First-principles data

Calculations on the (11-20) surface of NbAu2 (space group P6/mmm) (6.9 Å film) with r2SCAN+SOC yield a vacuum work function of 5.1 eV.